Computed values

Crystal & Symmetry & Case & Theory & Density of states within about 0.2 eV of the Fermi energy [states/eV per atom] \\
\hline
Sc₆Sn₂O(0001) surface & No. 164 & film thickness 20.4 Å & PBEsol & 1.248 \\